First-principles data

- monoclinic LiMoO6As (space group P2_1): DFT-r2SCAN r²SCAN energy gap without spin-orbit interaction 2.85 eV
- tetragonal Ir2BaSi2 (space group I4/mmm): DFT-r2SCAN real permittivity ε′ at 633 nm 0.04, imaginary part of the dielectric function at 633 nm 13
- SrRuSi2 (space group P21/m): DFT-r2SCAN Bader partial charge averaged over Sr sites 1.33 e, Bader partial charge averaged over Ru sites -1.13 e, Bader partial charge averaged over Si sites -0.10 e
- triclinic C14H8Mn2MoN12 (space group P-1): r2SCAN+rVV10 Bader partial charge averaged over Mn sites 1.55 e, Bader partial charge averaged over Mo sites 1.87 e, Bader partial charge averaged over C sites 0.75 e, Bader partial charge averaged over N sites -1.44 e, Bader partial charge averaged over H sites 0.23 e
- rhombohedral PuSr3O6 (space group R-3): r2SCAN shifted to the HSE06 gap energy at which direct absorption first reaches 1 per micrometre 2.91 eV, calculated absorption threshold measured from the band-gap energy 0.11 eV, energy at which direct absorption first reaches 10 per micrometre 4.28 eV, coefficient of direct absorption for 589 nm light 0.00 per μm, ideal solar conversion efficiency of a 0.5 micron thick PV cell without phonon-assisted absorption 2.9 %
- Y4AsPSe2 (space group P2/m): DFT-r2SCAN plasma frequency 4.40 eV, rms electron group velocity at EF 7.20 ×10⁵ m/s, interconnect figure of merit ρλ 19.1 ×10⁻¹⁶ Ω m², minimum plasma energy ħω_p 3.90 eV, Drude plasma energy (maximum over directions) 4.66 eV, product of resistivity and electron mean free path along the most favourable axis 17.2 ×10⁻¹⁶ Ω m²
- orthorhombic BiSeO3Br (space group P2_12_12_1): DFT-r2SCAN Bi-site Vzz -19.4 ×10²¹ V/m², asymmetry parameter of the electric field gradient at Bi 0.42, magnitude of CQ(Bi) 198 MHz, maximum bismuth nuclear quadrupole resonance (NQR) frequency 32.5 MHz, Se-site Vzz -35.4 ×10²¹ V/m², asymmetry parameter of the electric field gradient at Se 0.07
- KTl4Cl5 (space group Immm): r2SCAN+rVV10 ΔEf -1.40 eV per atom
- Ti2PdN (space group P63/mmc): DFT-r2SCAN magnitude of CQ(N) 0.023 MHz, maximum nitrogen nuclear quadrupole resonance (NQR) frequency 0.017 MHz
- orthorhombic AlZn2Ni (space group Pmmn): DFT-r2SCAN ε2^inter(3 eV) 18, ε2^inter(5 eV) 9.6
- monoclinic Ta4Hf2Ge3C3 (space group C2/c): DFT-r2SCAN DOS at the Fermi level (SOC included) 0.44 per eV per atom
- orthorhombic Bi2Pd3As (space group Cmc2_1): DFT-r2SCAN ε2^inter(3 eV) 12, ε2^inter(5 eV) 7.4
- La8RhGa2 (space group C2/m): DFT-r2SCAN lanthanum 5d density of states at the Fermi energy per eV per lanthanum atom 0.84, lanthanum 4f density of states at the Fermi energy per eV per lanthanum atom 0.10, rhodium 4d density of states at the Fermi energy per eV per rhodium atom 0.40, gallium 4s density of states at the Fermi energy per eV per gallium atom 0.020, gallium 4p density of states at the Fermi energy per eV per gallium atom 0.21
- Sr3Au4In2 (space group C2/m): DFT-r2SCAN Bader partial charge averaged over Sr sites 1.42 e, Bader partial charge averaged over Au sites -1.13 e, Bader partial charge averaged over In sites 0.13 e
- rhombohedral GaNi2Ba (space group R-3m): DFT-r2SCAN DOS at EF 0.47 per eV per atom
- orthorhombic GaHf2Te (space group Cmcm): r2SCAN+rVV10 Ga-site Vzz 1.26 ×10²¹ V/m², asymmetry parameter of the electric field gradient at Ga 0.22, magnitude of CQ(Ga) 5.22 MHz, maximum gallium nuclear quadrupole resonance (NQR) frequency 2.63 MHz, Te-site Vzz 10.7 ×10²¹ V/m², asymmetry parameter of the electric field gradient at Te 0.09
- Ti2BiSb (space group Pbcm): DFT-r2SCAN mean Ti Bader volume 12.4 Å^3, mean Bi Bader volume 34.2 Å^3, mean Sb Bader volume 32.8 Å^3
- orthorhombic Al9Cu4Sc11 (space group Cmmm): DFT-r2SCAN total magnetic moment per atom 0.00 μB/atom
- orthorhombic TiMnN2 (space group Pnma): DFT-r2SCAN ΔEf -1.27 eV per atom
- In7Bi3 (space group Cmmm): r2SCAN+rVV10 bare Drude plasma energy 6.20 eV, lowest principal unscreened plasma frequency 5.38 eV, energy of the lowest plasmon mode 11.51 eV, plasmonic quality factor −ε1/ε2 at 633 nm 1.6, solar absorptance αs (opaque) 16 %, visible light transmittance of a 10 nm film 16 %
- orthorhombic Ag2NO3Br (space group Pnma): DFT-r2SCAN E(VB) − E(VB−1) 0.00 eV
- BaZn11 (space group I41/amd): DFT-r2SCAN CIELAB lightness L* 89, a* 0.00, CIE 1976 b* coordinate 1, metric chroma C*ab 1
- tetragonal GaZrMg (space group I4/mmm): DFT-r2SCAN zirconium 4d density of states at the Fermi energy per eV per zirconium atom 0.72, gallium 4s density of states at the Fermi energy per eV per gallium atom 0.009, gallium 4p density of states at the Fermi energy per eV per gallium atom 0.24
- tetragonal TaGdNaKO5 (space group P4/nmm): DFT-r2SCAN bandgap pressure coefficient αP 2.8 meV/GPa, calculated change in band gap per unit volumetric strain -0.24 eV, calculated rate of change of the minimum vertical gap with the natural logarithm of volume -0.25 eV, d ln M/d ln V 0.02, inverse volume compressibility 84.7 GPa
- Rb2AgH3 (space group Fmmm): r2SCAN+rVV10 electron density-of-states effective mass 0.49 m₀, effective DOS Nc (T = 300 K) 8.7e+18 cm^-3, E_CB2 − E_CB1 1.28 eV, mh 2.3 m₀, hole DOS effective mass 2.6 m₀, effective density of states in the valence band at 300 K 1.1e+20 cm^-3
- Ta10SeS3 (space group P4mm): r2SCAN+rVV10 Bader partial charge averaged over Ta sites 0.45 e, Bader partial charge averaged over Se sites -0.94 e, Bader partial charge averaged over S sites -1.17 e
- monoclinic BiSnBa2As (space group P2_1/m): r2SCAN+rVV10 electron occupation of the 5p subshell per barium atom 6.0, DOS-weighted average of E − EF over occupied Ba 5p states -13.98 eV, electron occupation of the 5s subshell per tin atom 1.6, DOS-weighted average of E − EF over occupied Sn 5s states -7.34 eV, electron occupation of the 5p subshell per tin atom 2.8, electron occupation of the 6s subshell per bismuth atom 1.8
- rhombohedral InPt2Ba (space group R-3m): DFT-r2SCAN barium 5d density of states at the Fermi energy per eV per barium atom 0.28, platinum 5d density of states at the Fermi energy per eV per platinum atom 0.23, indium 5s density of states at the Fermi energy per eV per indium atom 0.060, indium 5p density of states at the Fermi energy per eV per indium atom 0.41
- monoclinic MoLaBa2O6 (space group C2/m): r2SCAN+U mh* at 9° from [10−1] 4.3 m₀, hole effective mass along [010] 4.5 m₀, mh* at 25° from [101] 16 m₀
- Na6U2Mo4O21 (space group P-1): DFT-r2SCAN electron occupation of the 6d subshell per uranium atom 1.7, occupied U 6d band centre relative to the VBM -3.35 eV, electron occupation of the 5f subshell per uranium atom 2.5, occupied U 5f band centre relative to the VBM -1.78 eV, electron occupation of the 4d subshell per molybdenum atom 3.4, occupied Mo 4d band centre relative to the VBM -3.84 eV
- Y2Be2GeO7 (space group P-421m): DFT-r2SCAN electron occupation of the 4d subshell per yttrium atom 1.1, occupied Y 4d band centre relative to the VBM -2.18 eV, electron occupation of the 4s subshell per germanium atom 0.5, occupied Ge 4s band centre relative to the VBM -7.11 eV, electron occupation of the 4p subshell per germanium atom 1.0, occupied Ge 4p band centre relative to the VBM -4.27 eV
- hexagonal Cu2Ge (space group P-62m): DFT-r2SCAN mean Cu Bader volume 12.0 Å^3, mean Ge Bader volume 15.4 Å^3